Simulation summary

Calculations on NbIrSi (Pnma) with r²SCAN yield a bulk modulus B of 262 GPa.
With r2SCAN+rVV10, we obtain for Ag2CdSiSeS3 (Pmn21) a bulk modulus B of 60 GPa.